formula & case & theory & remark & result \\
\hline
In-Ga-O in the amorphous phase (In:Ga at. ratio 1:1) & In atom (neighbours O at 2.11, 2.12, 2.24, 2.25, 2.25, 2.41 and 2.52 Å; nearest metal Ga at 3.01 Å; 4.79 Å from the defect) at an O vacancy (charge +1; the missing O was bonded to 3 In and 1 Ga; nearest metals In at 2.1 Å, In at 2.2 Å, In at 2.5 Å, Ga at 3.2 Å and Ga at 3.2 Å) & LAK on r2SCAN geometries & not checked against measurements; a learned potential made the glass; the isotropic part lacks core polarization; this form is never the stable one in HSE06 & ¹¹⁵In Fermi contact hyperfine coupling 124 MHz; weakest principal hyperfine coupling to the indium-115 nucleus 121 MHz; intermediate-magnitude principal value of the ¹¹⁵In hyperfine tensor 121 MHz; ¹¹⁵In hyperfine coupling tensor principal component (largest in magnitude) 129 MHz \\
gas-phase reaction Cu(nacnac)(PH3) → Cu(nacnac) + PH3 & nacnac: N,N'-dimethyl-2,4-pentanediiminato & ωB97M(2)//PBE0-D3(BJ) & this method missed its lab check & reaction enthalpy for bond cleavage at 298 K 119.1 kJ/mol \\
dissociative attachment process e + MoFCl5 → F⁻ + MoCl5 in the gas phase & - & ωB97M-V//ωB97X-D3(BJ) & not checked against measurements; far from the other functionals & thermochemical threshold E_th(0 K) -0.83 eV \\
clean Cu(100) surface & etch step CH3F(g) → CH3 (on 2 Cu) + F (on 2 Cu) (CH3F breaking its C-F bond), periodic surface cell, 1.01 nm² in area & RPBE//r2SCAN+rVV10 & not checked against measurements & intrinsic barrier from the adsorbed state 1.28 eV; transition state energy with respect to the separated reactants 1.47 eV; activation energy of the reverse reaction 1.45 eV; overall activation barrier (maximum energy increase from any state to a subsequent one) 1.47 eV \\